Computed values

r2SCAN+rVV10 run on bare C54-TiSi2(001), surface Si atom (bonded to 2 Si and 4 Ti, and to C of the adsorbate; level with the adsorbate-free surface's top heavy atom) beside intact adsorbed pyridine, coverage 0.64 per nm² (remark: the thin slab distorts; the surface is metastable, as it has a lower form) finished: Si-Si bond distance = 2.53 Å, shortest Si–Ti bond length = 2.62 Å, largest bonded Si–Ti distance = 2.92 Å, Si–C(ads) bond length = 1.97 Å
r2SCAN meta-GGA run on diamond cubic Si in Fd-3m, Bi on Si's site next to interstitial Si, charge 0, Cs symmetry (remark: further local modes may be missing) finished: length of the defect's shortest silicon–silicon bond in a supercell of 64 sites with one k-point = 2.266 Å, total spin magnetic moment = 1 Bohr magnetons